DFT results

Formula, Case, Theory, Remark, Result
the product complex of the gas-phase ligand exchange Ir(Me-amd)(CO)2 + Al(CH3)3 → Ir(CH3)(CO)2 + Al(Me-amd)(CH3)2, "singlet; Me-amd: N,N'-dimethylacetamidinate", ωB97M-V//ωB97X-D3(BJ), not checked against measurements, "enthalpy minus the summed enthalpies of the isolated reactants, all at 298 K -173.9 kJ mol⁻¹"
AP-stacked heterobilayer of GaSe-structured AlS over PtS₂ with the AbC AccA stacking sequence, "stacking sequence read from the bottom up, capital letters denote anions, lattice-matched by strain", r2SCAN+rVV10, not checked against measurements, "interlayer gap Δz between the interfacial atomic planes 3.112 Å; out-of-plane potential difference (top minus bottom, in vacuum) 212.1 mV; rigid-layer shear (C) mode frequency 19.9 cm-1; LB mode frequency (rigid-layer approximation) 33.5 cm-1; interlayer charge transfer (electrons moved from the lower to the upper layer) -6.14 ×10¹² cm⁻²"
wurtzite AlN, "scandium–boron complex (Sc(Al)–B(Al)), charge +1, spin 1/2, about Cs symmetry, nucleus: Sc with 4 N at 2.03 to 2.12 Å, part of the defect, 3.01 Å from the atom with the most spin", r2SCAN on HSE06 geometries, transition-metal guests' couplings missed their lab check, a_iso(⁴⁵Sc) 0.38 MHz; (A_∥ − a_iso)/2 for the ⁴⁵Sc nucleus 0.68 MHz
slab of Si(111) whose top-layer atoms are each capped with one Cl, "etch step (*Si)3SiCl + H2O(g) → (*Si)2SiCl(OH) + *SiH (H2O breaking the Si-Si back bond), 1.15 nm² slab model", transition-state theory on r2SCAN+rVV10, this method missed its lab check on barriers, log10 of the reaction rate per free site in s⁻¹ from the gas phase at 1 Torr and 25 °C -31.8; log10 of the reaction rate per free site in s⁻¹ from the gas phase at 1 Torr and 250 °C -17.2; log10 of the reaction rate per free site in s⁻¹ from the gas phase at 1 Torr and 600 °C -9.3; log₁₀ of the surface reaction rate constant k (s⁻¹) from the adsorbed state at 25 °C -25.8
AlH3(N(CH3)3) adsorbed on Al-terminated RuAl(100) precovered with 1.9 dmbd per nm², "1.61 nm² cell, dmbd: 2,3-dimethylbutadiene", RPBE//rev-vdW-DF2, the same calculation in rev-vdW-DF2 missed its lab check on clean surfaces, adsorption energy E_ads (negative = bound) -0.98 eV
"gallium zinc oxide (amorphous, 1 Ga per 1 Zn)", "O atom (bonded to 1 Ga and 2 Zn; 3.38 Å from the defect) at an O vacancy (charge +2; the missing O was bonded to 2 Ga and 2 Zn; nearest metals Ga at 2.2 Å, Zn at 2.4 Å, Zn at 2.5 Å, Ga at 2.6 Å and Ga at 3.2 Å)", LAK on r2SCAN geometries, such values missed their lab check; a learned potential made the glass, ¹⁷O C_Q 3.83 MHz
transition state in the aqueous cleavage of the Si-H bond of Si(CH3)3-H (a cluster model of hydrogen-rich SiC or SiCO) by HF2⁻, "3 further explicit waters, etchant at 1 mol/L, direct path with no adduct; at this point: Si-F forms, Si-H breaks and H transfer", ωB97M-V/SMD//B3LYP-D4, -, "bond order (Wiberg) of the Si–H linkage to the departing fragment 0.32; IAO-derived charge of the silicon center 1.45 e; IAO charge q(H) of the leaving atom -0.31 e; WBI(Si–F, forming) 0.41"
"gallium zinc oxide (amorphous, 5 Ga per 1 Zn)", "Zn atom (bonded to 4 O; 3.20 Å from the defect) at an O vacancy holding two H (charge 0; as two H on metals; the missing O was bonded to 3 Ga; nearest metals Ga at 1.7 Å, Ga at 1.9 Å, Ga at 2.1 Å, Zn at 2.9 Å and Ga at 3.0 Å)", HSE06 on r2SCAN geometries, such values missed their lab check; a learned potential made the glass, ⁶⁷Zn quadrupole coupling constant (C_Q) -23.8 MHz